{"compound": "monoclinic FeCo6Ga3", "space_group": "#11", "system": "-3% uniaxial strain parallel to [100]", "method": "HSE06", "density of states within about 0.4 eV of the Fermi level [states/eV per atom]": 0.281, "spin polarisation near the Fermi level [%]": -15.87, "largest spin moment on one atom [μB]": 3.245}